At the HSE06@PBE level, a sheet of Ge2NCl (Pmn21) (1 layer) shows an electron affinity of 4.30 eV.
According to WC, the (010) surface of Ga2Al2P3As (Cm) (3.9 Å film) has an electron affinity of 3.65 eV.
According to RPBE, a tetragonal MgMnN2(110) slab (I-42d) (6.4 Å thick film) (remark: doubtful) has an electron affinity of 3.57 eV.
At the rev-vdW-DF2 level, a rhombohedral AlN2Sc(11-20) slab (R-3m) (9.1 Å thick film) shows an electron affinity of 3.10 eV.